Computed values

Task: estimate the r²SCAN+rVV10 result for tetragonal KHgF (space group P4/nmm).
Answer: average volume per atom 23.0 Å^3/atom